{"compound": "ZrCu2Tl2Te4", "space_group": "C2/m, No. 12", "method": "r2SCAN+rVV10", "volume per atom [A^3/atom]": 27.4}